{"formula": "(100) NaLiZnO2 surface", "sg": "#12", "case": "5.3 Å film", "xc": "HISS", "EA [eV]": 1.3}
{"formula": "TiS2I2", "sg": "#2", "case": "2D sheet, 2 layers", "xc": "HISS", "EA [eV]": 4.6}
{"formula": "(100) AlSiP3 surface", "sg": "#62", "case": "11.7 Å film", "xc": "DFT-r2SCAN", "remark": "doubtful: the cells may differ in a second way, such as a distortion that only some of them made, so their differences needn't come from the stated change", "EA [eV]": 5.0}
{"formula": "(001) ZrF4 surface", "sg": "#14", "case": "11.5 Å film", "xc": "DFT-HSE06", "EA [eV]": 4.6}
{"formula": "(11-20) Ga4AlAs4Sb surface", "sg": "#160", "case": "4.1 Å film", "xc": "DFT (LDA)", "EA [eV]": 3.8}
{"formula": "Cd4AsSe2I", "sg": "I-42m", "case": "(100) surface, 15.6 Å film", "xc": "DFT (LDA)", "EA [eV]": 4.5}
{"formula": "CrOCl", "case": "sheet", "xc": "DFT-r2SCAN", "EA [eV]": 5.0}
{"formula": "Sn3S2Se4", "sg": "#12", "case": "2D sheet, 2 layers", "xc": "DFT (LDA)", "EA [eV]": 5.6}
{"formula": "Sn2GeS2Se4", "case": "2D sheet", "xc": "HISS", "EA [eV]": 5.3}
{"formula": "Ga2PAs", "case": "film, in (010) orientation,, about 14 Å thick ({11-20} on the underlying hexagonal axes), with Sb for the outermost As", "xc": "PBEsol+D3", "EA [eV]": 4.1}
{"formula": "(100) YAgSSe surface", "sg": "#4", "case": "12.5 Å film", "xc": "DFT (LDA)", "EA [eV]": 4.0}
{"formula": "(10-10) Cs3F2Cl surface", "sg": "#164", "case": "11.4 Å film", "xc": "r2SCAN+rVV10", "EA [eV]": 0.9}